* monoclinic Br2ClPr [P2_1/m, No. 11]: r2SCAN+rVV10 energy separation between the two highest valence bands 0.06 eV